Calculations on cubic SnRuCoMn in F-43m, #216 with DFT-r2SCAN yield a magnetic moment of 0.00 μB/atom.